DFT (r2SCAN) predicts that monoclinic Cu2Li4SbAsS8 (space group Cm, No. 8) has a formation energy of -0.66 eV/atom.
DFT (r2SCAN) gives monoclinic Lu12Zr10O42BP (space group Cm, No. 8) a formation energy of -3.57 eV/atom.
DFT (r2SCAN) gives Si8C6O7 (space group P-31m) a formation energy of -1.40 eV/atom.
r2SCAN+U gives orthorhombic MnCoSiO4 (space group Pnma, No. 62) a formation energy of -2.32 eV/atom.
DFT (r2SCAN) gives monoclinic cobalt germanide Co8Ge (space group C2/m, No. 12) a formation energy of 0.04 eV/atom.
DFT (r2SCAN) gives monoclinic beryllium aluminum oxide Be2Al6O11 (space group C2/c, No. 15) a formation energy of -3.17 eV/atom.
HSEsol gives tetragonal ordered Cd0.5Zn0.5Se (space group P-4m2, No. 115) a formation energy of -0.78 eV/atom.
r2SCAN+rVV10 gives Pt16O31 (space group Pm) (no spin) a formation energy of -0.62 eV/atom.
DFT (r2SCAN) predicts that cubic scandium magnesium ruthenium arsenide Sc4MgRu6As6 (space group Im-3m, No. 229) has a formation energy of -0.81 eV/atom.
r2SCAN+rVV10 predicts that rhombohedral Rh4Sb3Te5 (space group R3, No. 146) has a formation energy of -0.54 eV/atom.
DFT (r2SCAN) predicts that tetragonal cobalt aluminum antimonide Co2AlSb (space group I4/mmm, No. 139) has a formation energy of -0.01 eV/atom.
DFT (r2SCAN) predicts that BaThP2 (space group P63/mmc) has a formation energy of -1.59 eV/atom.